Q: What does optB88-vdW give for MoSn<sub>2</sub>S<sub>3</sub>Se<sub>3</sub> [Cm]?
A: The ΔE<sub>f</sub> is -0.40 eV/atom.

Task: estimate the PBE result for rubidium nickel fluoride [P6<sub>3</sub>/mmc].
Answer: ρ<sub>calc</sub> 3.990 g/cm³, average distance from each atom to its closest neighbor 2.235 angstrom, a-axis lattice constant 6.064 angstrom, unit-cell edge length c 5.258 angstrom and average F-site bond length (2 nearest neighbors) 2.034 angstrom
As measured, RbNiF3 (6H, P63/mmc) has a density of 4.742 g/cm³ (single crystal, X-ray density, X-ray diffraction).

Task: estimate the LDA result for V3Pt [Pm-3n].
Answer: density of states within about 0.2 eV of the Fermi energy 1.322 states/eV per atom

Task: estimate the PET-OMAD-S (machine-learned potential) result for TiTaAl4 [Amm2].
Answer: average volume per atom 15.9 A^3/atom

Task: estimate the PBE result for Mn<sub>21</sub>B<sub>6</sub>Sn<sub>2</sub> [Fm-3m].
Answer: maximum spin magnetic moment on a single atom 2.230 μB

Q: What does PBEsol give for C15 ZrMo2 [Fd-3m]?
A: The melting temperature is 2121 K, the Poisson's ratio (Hill) is 0.365, the longitudinal sound velocity v<sub>l</sub> (polycrystalline) is 5.670 km s⁻¹, the S-wave velocity of the polycrystalline material is 2.610 km s⁻¹ and the Debye temperature from elastic constants is 335.1 K.
Experimentally, it has a melting point of 1822 °C, a longitudinal speed of sound of 5733 m/s (C15 Laves, polycrystal, 0.7% porosity, sample contains 5% Mo, pulse-echo ultrasound) and a transverse speed of sound of 2.762 km/s (C15 Laves, polycrystal, 0.7% porosity, sample contains 5% Mo, pulse-echo ultrasound).

Task: estimate the GLLB-SC result for rhombohedral BaTiO3 [R3m] (+0.8% biaxial strain in the (0001) plane).
Answer: calculated energy gap 4.70 eV
Measurements on unstrained BaTiO3 (phase not stated) find a band gap of 3.41 eV (polycrystal, thermal gap extrapolated to 0 K from high-temperature redox enthalpies, high-temperature equilibrium conductivity).

Task: estimate the PET-OMAD-S (machine-learned potential) result for Ru<sub>3</sub>Cu<sub>4</sub>Al<sub>3</sub> [Pm] (at a pressure of 2.5 GPa).
Answer: average volume per atom 12.5 A^3/atom

Task: estimate the PBEsol result for Sr<sub>3</sub>ZrSn<sub>2</sub>O<sub>9</sub> [Cmmm] ((010) in-plane biaxial strain of +2%).
Answer: a-axis lattice constant 5.885 angstrom, lattice parameter b 17.07 angstrom, unit-cell edge length c 4.184 angstrom, ρ<sub>calc</sub> 5.812 g/cm³, average distance from each atom to its closest neighbor 2.202 angstrom and shortest Sr–neighbor distance in the first coordination shell 2.775 angstrom

Q: What does r2SCAN give for ceria (CeO2) [Fm-3m] (+2% uniaxial strain along [110])?
A: The total energy per atom referenced to zero strain is 2.493 meV atom⁻¹ and the tension-positive uniaxial stress is 3.248 GPa.

Task: estimate the PBEsol+D3(BJ) result for Na<sub>6</sub>AsPS<sub>4</sub>Se<sub>4</sub> [P1] ((001) in-plane biaxial strain of +1%).
Answer: directionally averaged hole effective mass (harmonic mean) 0.880 m₀

Q: What does PBEsol give for Ti2PtNiSn2 [R3m]?
A: The ρ<sub>calc</sub> is 8.937 g/cm³, the average distance from each atom to its closest neighbor is 2.558 angstrom, the a-axis lattice constant is 4.254 angstrom, the unit-cell edge length c is 20.88 angstrom and the mean distance between the Ti site and its first-shell neighbors is 2.755 angstrom.